Calculated properties

Task: estimate the r2SCAN meta-GGA result for the (11-20) Hf3N surface (P6322) (8.3 Å thick layer).
Answer: DOS within ~0.2 eV of E_F 0.944 states/eV per atom

Q: What does HSE06 hybrid DFT give for the (101) surface of LaPdBi2 (P4/nmm) (8.4 Å film)?
A: The DOS within ~0.2 eV of E_F is 0.472 states/eV per atom.

Q: What does r2SCAN meta-GGA give for the (110) FeCo3Ga2 surface (P4/mmm) (4.0 Å thick layer)?
A: The DOS within ~0.2 eV of E_F is 0.562 states/eV per atom, the degree of spin polarisation around E_F is -31.22 % and the maximum atom-resolved spin moment is 2.995 Bohr magnetons.

Q: What does r2SCAN+SOC give for the (101) Mg2Pd surface (I4/mcm) (10.5 Å thick layer)?
A: The DOS within ~0.2 eV of E_F is 0.411 states/eV per atom.